Within RPBE//rev-vdW-DF2, the reaction Cu(hfac)(vtms)(g) + [AlCl3]2(g) + 2 H2(g) → CuAl(s) + Al(hfac)Cl2(g) + vtms(g) + 4 HCl(g) (hfac: hexafluoroacetylacetonate, vtms: vinyltrimethylsilane, SiC5H12) (remark: this method missed its lab check, putting depositions too far uphill) is found to have a ΔE_elec of reaction of 2.53 eV, a reaction free energy ΔG(T = 200 °C, pi = 1 bar for each gas) of 0.98 eV, a reaction free energy ΔG(T = 300 °C, pi = 1 bar for each gas) of 0.67 eV and a reaction free energy ΔG(T = 400 °C, pi = 1 bar for each gas) of 0.37 eV.
The point defect Rh_{Ge} in alpha-Ge (in its lowest form at each charge) was studied in DD-r²SCAN, where its lowest principal elastic dipole moment at charge 0 (positive sign: defect expands the lattice) equals -4.9 eV, its median of the three elastic dipole tensor eigenvalues for the defect with charge 0 (positive when the crystal tends to expand) equals -3.8 eV and its P1 in the 0 charge state (elastic dipole principal values ordered P1 ≥ P2 ≥ P3, positive for dilatation of the crystal) equals 3.5 eV.
Within r²SCAN, an O atom (bonded to 2 Ga and 1 Zn; 3.56 Å from the defect) at interstitial H (charge -1; as H on metal; nearest metals Ga at 1.6 Å, Ga at 2.7 Å, Zn at 2.8 Å, Zn at 3.0 Å and Ga at 3.0 Å) in amorphous ternary oxide containing gallium and zinc in a mole ratio of 2 to 1 (remark: not checked against measurements; a learned potential made the glass; usually not the lowest form at this charge; includes a lasting rearrangement of the glass; without the cell's charged background, about 0.2 eV higher per unit of positive charge; with the core hole its sign may differ) is found to have an O 1s BE shift (initial state only) vs. mean O BE of the defect-free film of -0.43 eV and an initial-state chemical shift of the O 1s XPS binding energy from the same atom's defect-free value of -0.07 eV.
Within r²SCAN, TaN (P6̄2m) (ε-phase structure, in shear on (01-10) along [0001], other stresses relaxed) is found to have an E_strain at shear strain γ = 1.4% of 1.4 meV/atom, an E_strain at shear strain γ = 3.5% of 8.8 meV/atom, an E_strain at shear strain γ = 7% of 34.7 meV/atom, an E_strain at shear strain γ = 10.5% of 76.4 meV/atom, an E_strain at shear strain γ = 14% of 131.6 meV/atom and an E_strain at shear strain γ = 17.5% of 197.7 meV/atom.
The reaction Sb (second layer) + Ge (top layer) → Sb (top layer) + Ge (second layer) (direct exchange between the top two layers; the two bonded atoms swap places directly, with no adatom or vacancy to help) on clean germanium-terminated silicon (001) surface, 2×1 (2.36 nm² cell) was studied in rev-vdW-DF2//r²SCAN+rVV10 (remark: not checked against measurements; its electronic state is in doubt), where its activation energy (largest minimum-to-saddle rise) equals 0.90 eV and its reverse barrier (largest rise from a minimum to a saddle) equals 1.43 eV.
Within HSE, the Ti_{Zr}-Oᵢ associate in monoclinic ZrO₂ (charge +1, spin 1/2, about C1 symmetry, nucleus: Zr with 8 O at 2.05 to 2.78 Å, 2.78 Å from the atom with the most spin) (remark: the isotropic part is numerically unsure by about 3 MHz; the isotropic part lacks core polarization) is found to have an a_iso(⁹¹Zr) of -2.74 MHz.
Within rev-vdW-DF2, an ordered monolayer of the phosphonic acid C4H11O3P (R-PO(OH)2 → RPO3H* + H*, R = butyl, H* on a surface anion) on clean (100) facet of MgO (remark: not checked against measurements; a small difference, which magnifies errors; at one density or more, protons moved, so the layer isn't quite the equation's product; at one density or more, the molecules pull a cation off the surface, and may etch it) is found to have a grafting energy per additional molecule between grafting densities of 3.79 and 4.55 nm⁻² (negative = favourable) of -4.7 eV.
Within r²SCAN ΔSCF on r²SCAN+rVV10 geometries, a Br atom (bonded to Si of the surface) of reacted HBr (split into Br (on Si) and H (on N)) on β-Si₃N₄ (101̄0) surface without adsorbates (coverage 0.76 per nm²) (remark: not checked against measurements; other products may be lower) is found to have a Br 3d5/2 BE shift (reference: Br attached to H in HBr vapor) of -1.83 eV, an initial-state component of the Br 3d5/2 binding energy shift with respect to Br bound to H in gaseous HBr of 0.14 eV and a final-state component ΔE_final of the Br 3d5/2 shift from Br bonded to H in HBr gas of -1.97 eV.
copper interstitial close to the amorphous HfO₂/amorphous In₃GaZn₂O₈ interface (0.5 Å into the amorphous In3GaZn2O8 from interface 2, bonded to 4 O + 1 Zn at charge +3, bonded to 2 O + 1 Zn at charge +1) was studied in HSE (remark: one site in one model), where its net spin moment, q = +2 equals 1 μ_B, its length of the shortest bond formed by the Cu atom, with O, charge state +2 equals 1.850 Å, its atomic charge of Cu in the intrinsic atomic orbital basis, charge state +2 equals 1.26 e and its max. Hirshfeld spin per atom (Cu, q = +2) equals 0.71 μ_B.
O₃* dissociation to O₂* + O* on PF₃/Ru(0001) with 2.9 PF₃ species/nm² (1.02 nm² cell) was studied in r²SCAN+rVV10//rev-vdW-DF2 (remark: the same calculation in rev-vdW-DF2 missed its lab check on clean surfaces' barriers; an adsorbed state may be short-lived; only a state on top of the layer, and a chemisorbed one may have been missed; it may split as it lands; no saddle was found on the path), where its proposed-path barrier height above the adsorbed initial state equals 0.06 eV.
Within r²SCAN+rVV10 on rescaled rev-vdW-DF2 geometries, Mo(100) covered with a layer of atomic N (10.1 N atoms/nm²) (remark: the same calculation in rev-vdW-DF2 missed its lab check on pure metals) is found to have an average binding energy per N with μ_N = E(NH₃, g) − (3/2) E(H₂, g), negative if exothermic of -1.14 eV.
Within harmonic transition-state theory on optB88-vdW//rev-vdW-DF2, the elementary step SiCl₃I* → SiCl₃* + I* at the Co/Si-terminated (110) surface of CoSi₂ (remark: the same calculation in rev-vdW-DF2 missed its lab check on barriers) is found to have a log10 of the rate constant of the forward reaction in s⁻¹ at 200 °C of 8.9, a log10 of the rate constant of the forward reaction in s⁻¹ at 300 °C of 9.5, a log10 of the rate constant of the forward reaction in s⁻¹ at 400 °C of 10.0, a lg(k_rev/s⁻¹) at 300 °C, site-normalised, unit coverages of -1.0 and a log10 of the probability of reaction per surface impingement from the gas at 300 °C of -0.8.
Within r²SCAN+rVV10, polar o-HfO₂ with 6.25% of the cations replaced by Sn ((111) film at 0% biaxial strain, one quasi-random Hf30Sn2O64 cell, uniform polarization reversal through the tetragonal structure) (remark: this method missed its lab check; real films switch at far lower fields) is found to have an Ec,int from the path's maximum slope, forward direction of 21.0 MV/cm and an intrinsic Ec from the steepest slope of the path (backward) of 20.4 MV/cm.
Within rev-vdW-DF2, the band of the bend of NH bonded to Mo and N (the lower in wavenumber of 2 such; one mode per cell) at the reacting site after the step O-MoCl4* + N2H4 → O-MoCl3(NHNH2)* + HCl (earlier: MoCl5 binds at O-H and loses Cl as HCl) on α-cristobalite SiO₂(101) surface with 4.9 single silanol groups per nm² (1.6 nm² cell) (remark: not checked against measurements; the product may have lower forms) is found to have an IR band intensity per simulation cell (electric field along the surface normal) of 27 km/mol.
Within r²SCAN, the point defect P_{Ge} in quartz-type GeO₂ (charge +1, C2 symmetry, local vibrational mode: the 2nd highest of 9, mainly a stretch of O-P) (remark: its lab check passed, but had no case like this) is found to have a mode frequency (harmonic) of 1076 1/cm and an ω_harm (¹⁶O→¹⁸O, one O at 1.54 Å from defect P) of 1064 1/cm.
Mg,W-codoped polar orthorhombic Hf₀.₅Zr₀.₅O₂ (Pca2₁) with 6.25% Mg and 6.25% W on the cation sites (stress-free, one quasi-random Hf14Zr14Mg2W2O64 cell, uniform polarization reversal through the tetragonal structure) was studied in GGA-PBEsol (remark: the same calculation in r2SCAN+rVV10 missed its lab check; the tetragonal structure is distorted; real films switch at far lower fields), where its Ec,int from the path's maximum slope, forward direction equals 12.0 MV/cm and its intrinsic Ec from the steepest slope of the path (backward) equals 11.5 MV/cm.
a single hydrogen atom on the (110) face of vanadium was studied in transition-state theory on RPBE with PBEsol's prefactor (remark: the same calculation in r2SCAN+rVV10 missed its lab check on barriers; the slab's magnetism may be an artefact), where its hopping rate per path in the easiest direction at 25 °C equals 6.3e+08 s⁻¹, its hopping rate per path in the easiest direction at 100 °C equals 4.8e+09 s⁻¹, its hopping rate per path in the easiest direction at 250 °C equals 5.1e+10 s⁻¹ and its hopping rate per path in the easiest direction at 400 °C equals 1.9e+11 s⁻¹.
polar orthorhombic (Pca21) ZrO₂ with Y on 3.12% of the cation sites and H on 1.56% of the anion sites (stress-free, one quasi-random Zr31YO63H cell) was studied in r²SCAN+rVV10 (remark: not checked against measurements), where its unit-cell edge length a equals 5.274 Å, its unit-cell dimension along the b axis equals 5.068 Å and its lattice constant c equals 5.093 Å.
Within HSE, W on Al's site in wurtzite AlN (P63mc) (charge +2, spin 1/2, about Cs symmetry, nucleus: N with 1 W at 1.96 Å and 3 Al at 1.96 Å, 1.96 Å from the atom with the most spin) is found to have a ¹⁴N Fermi contact hyperfine constant of -2.48 MHz, a nitrogen-14 anisotropic hyperfine parameter (A∥ − a)/2 of 3.33 MHz, a ¹⁴N nuclear quadrupole coupling constant of -0.82 MHz, an electric field gradient asymmetry parameter of 0.03, a N↑ − N↓ in the atom's Voronoi cell of 0.063 electrons and a p-projected spin magnetization within the atom's PAW sphere of 0.020 electrons.
A Cl atom (bonded to P; one of 3 alike) of intact adsorbed PCl3 on clean α-Al₂O₃(0001) (coverage 0.73 per nm²) was studied in PBEsol ΔSCF on r²SCAN+rVV10 geometries (remark: not checked against measurements; at best metastable, as a reacted form is lower; less sure, as electrons probably drifted into a level that the hole pulls down), where its Cl 2p3/2 BE shift (reference: Cl attached to P in PCl₃ vapor) equals -0.21 eV.
Within PBEsol on HSE06 geometries, Mn on Si's site in 3C-SiC (F-43m) (3C polytype, charge 0, spin 3/2, about Cs symmetry, nucleus: Si with 4 C at 1.88 to 1.89 Å, 3.08 Å from the atom with the most spin, mean of 2 alike) is found to have a N↑ − N↓ in the atom's Voronoi cell of 0.013 electrons.
Within r²SCAN, an O atom (bonded to 4 Zn; 2.76 Å from the defect) at interstitial H (charge -1; as H on metal; nearest metals Zn at 1.7 Å, Zn at 1.7 Å, Zn at 2.2 Å, Zn at 2.8 Å and Zn at 3.4 Å) in amorphous ternary oxide containing gallium and zinc in a mole ratio of 1 to 5 (remark: such values missed their lab check; a learned potential made the glass; usually not the lowest form at this charge) is found to have an oxygen-17 quadrupolar coupling C_Q of -1.83 MHz and a quadrupolar asymmetry parameter ηQ of 0.79.
Within HSE, the point defect Si_{As} in Al₂SbAs (P4̄m2) (an ordered alloy) is found to have a nearest-neighbour Si–Al distance, charge state 0 of 2.43 Å and an off-center displacement of Si (charge state 0) of 0.02 Å.
The removal of one surface atom as GaF3(g) on initially bare amorphous InGaZnO4, after replacing 3.4 O per nm² by 2 F each (1.16 nm² cell) was studied in r²SCAN+rVV10 (remark: not checked against measurements; a rebuilt layer, which a real surface needn't reach; an upper bound; one patch of a glass that a learned potential made), where its E_rem, lowest value among the sites found, any ligands sourced from the surface equals 6.18 eV.
Within harmonic transition-state theory on RPBE//rev-vdW-DF2, Si₂H₆* → SiH₃SiH₂* + H* over Si-terminated NbSi₂(101̄2) in the presence of 7.8 CH₃O per nm² (1.53 nm² cell) (remark: the surface itself rearranges; the barrier may be far too high, as the top wasn't joined to the reactant; no saddle, as the path falls straight to the products) is found to have a base-10 logarithm of the reaction probability per incident gas molecule at 300 °C, if not blocked by the layer of -24.7.
Within r²SCAN, an O atom (bonded to 1 In and 2 Ga; 3.07 Å from the defect) (the higher in shift of 2 such) at interstitial H (charge -1; as H on metal; nearest metals Ga at 1.5 Å, In at 2.3 Å, Ga at 3.2 Å, In at 3.3 Å and Ga at 3.3 Å) in amorphous ternary oxide containing indium and gallium in a mole ratio of 1 to 1 (remark: not checked against measurements; a learned potential made the glass; usually not the lowest form at this charge; without the cell's charged background, about 0.2 eV higher per unit of positive charge; with the core hole its sign may differ) is found to have an O 1s BE shift (initial state only) vs. mean O BE of the defect-free film of 0.54 eV and an initial-state chemical shift of the O 1s XPS binding energy from the same atom's defect-free value of 0.01 eV.
polar orthorhombic (Pca21) HfO₂ with Lu on 6.25% of the cation sites and compensating vacancies on 1.56% of the O sites ((001) film at 0% biaxial strain, one quasi-random Hf30Lu2O63 cell, uniform polarization reversal through the tetragonal structure) was studied in HSE06 on r²SCAN+rVV10 geometries, where its calculated band gap Eg (at the transition state) equals 5.50 eV.
Within GGA-PBEsol, the band of the symmetric Ge-H stretch of GeH3 bonded to Ge (2 modes per cell) at the reacting site after the step Ge2H6(g) → GeH3* + GeH3* (at two bonded surface atoms (bare Ge and bare Ge)) on Si(110) covered with hydrogen except at the reacting site (1.3 nm² cell) (remark: the product may have lower forms) is found to have an average length of the bonds undergoing the stretching vibration of 1.539 Å.
A Zn atom (bonded to 5 O; 3.44 Å from the defect) at an O vacancy holding two H (charge 0; as two H on metals; the missing O was bonded to 4 Zn; nearest metals Zn at 1.9 Å, Zn at 1.9 Å, Zn at 1.9 Å, Zn at 2.2 Å and Ga at 3.5 Å) in amorphous In-Ga-Zn oxide (In:Ga:Zn = 5:1:6) was studied in LAK on r²SCAN geometries (remark: such values missed their lab check; a learned potential made the glass), where its ⁶⁷Zn NQCC (C_Q) equals -7.1 MHz.
Al on Ga's site near the interface of Al2O3 on GaN(0001) (6.1 Å into the GaN from interface 1, the Ga face, (0001), of GaN against Al2O3, at a site bonded to 4 N) was studied in TASK (remark: one site in one model; shallow levels aren't counted), where its stable charge state q for EF anywhere in the GaN band gap equals 0.00 e.
the second intermediate in the aqueous cleavage of the Si-O bond of Si(CF3)(OH)2-OSiH3 (a cluster model of a low-k film or a silane's monolayer) by water (helped by H3PO4) (3 further explicit waters, etchant at 1 mol/L, associative path; at this point: adduct) was studied in B3LYP-D4/C-PCM, where its interatomic distance r(Si-O) for the bond to the departing group equals 1.777 Å.
Ge on Ta's site in amorphous Ni50Ta50 (mean over sites) was studied in r²SCAN (remark: this method missed its lab check; a learned potential made the glass; only 2 sites gave a value; sites were chosen for an easy hop of the host's atom), where its vacancy-assisted diffusion activation energy measured from the Ta self-diffusion value (difference of migration barriers, less the binding to the vacancy) equals 0.25 eV.